Calculated properties

Within GGA-PBEsol, tetragonal MgGaAl in I4mm is found to have a bulk modulus B of 56 GPa. RbNa2As in Fm-3m was studied in AM05, where its bulk modulus B equals 20 GPa. orthorhombic PdNi₂AgSn₂ in Cmmm was studied in HSE, where its bulk modulus B equals 113 GPa. Within GGA-PBEsol, monoclinic LuBiO₄ in C2/c is found to have a bulk modulus B of 144 GPa. Within r²SCAN, orthorhombic Ni₄AgIn in Cmmm is found to have a bulk modulus B of 164 GPa. tetragonal Sc₄AuCu₃ in P4/mmm was studied in PET-MAD-S 1.6 (machine-learned potential), where its bulk modulus B equals 86 GPa. Within GGA-PBEsol, tetragonal Hf₅Co₃ in P4/mmm is found to have a bulk modulus B of 154 GPa. Within PET-OMAD-S (machine-learned potential), Mo2AuC in R3m is found to have a bulk modulus B of 223 GPa.